r²SCAN run on Ir3Ga2Al (space group P4/mmm) finished: average volume per atom = 13.7 Å3/atom
r2SCAN+rVV10 run on PuBaLiSe₃ (space group Cmcm) finished: heat of formation = -1.99 eV atom⁻¹
r2SCAN+rVV10 run on C₈H₁₄S₄ (space group P1̄) finished: E_above_hull = 91 meV/atom, cohesive energy per atom = 4.19 eV atom⁻¹, mass per unit volume = 1.53 g cm⁻³
r2SCAN+rVV10 run on SnCoBa (space group P4/nmm) finished: largest magnetic moment from the spin density integrated over an atomic sphere = 1.82 Bohr magnetons
r²SCAN run on SnInO₂ (space group R3̄m) finished: avg. Bader charge (In) = 1.93 e, avg. Bader charge (Sn) = 0.69 e, avg. Bader charge (O) = -1.31 e
r2SCAN+U+rVV10 run on Pa₆MnBr₁₅ (space group Im3̄m) finished: absolute value of the spin moment μ_S at the Mn site (SOC included) = 1.11 Bohr magnetons, absolute value of the spin moment μ_S at the Pa site (SOC included) = 0.84 Bohr magnetons, total spin magnetization with SOC = 6.34 μB per formula unit
r²SCAN run on SrAg7F12 (space group Cm) finished: calculated bandgap = 0.00 eV
r²SCAN run on Sc2Ni6B (space group Fm-3m) finished: magnetisation μ_0M = 0.092 T, DOS spin polarization at E_F = 48 %